Calculated properties

a-InGaZnO₄ cooled at a rate of 3 × 10¹² K/s, Zn atom (bonded to 5 O at 1.99 to 2.20 Å), quenched structure 1, no defects by HSE06 on r²SCAN geometries (remark: such values missed their lab check; a learned potential made the glass) => ⁶⁷Zn quadrupolar coupling constant C_Q -12.6 MHz